First-principles data

compound; case; method; μ(Mn solute) [μ_B]
Mn substituted for Si at the (131) twin boundary in TiSi2 (C54 structure); 1.37 solute atoms per nm², with a the shortest axis and c the longest; DFT-LDA; 2.47